DFT results

As2Ga4InSb3 [I-4m2], (100) surface plane, 4.3 Å thick layer by HISS (remark: doubtful: it includes the strain energy of another functional's geometry) -> surface energy 0.47 J/m²